We ran r²SCAN on Sr₆RhGa (space group No. 38) and found that its Bader volume averaged over Sr sites is 44.0 Å³, its Bader volume averaged over Rh sites is 40.1 Å³ and its Bader volume averaged over Ga sites is 39.1 Å³.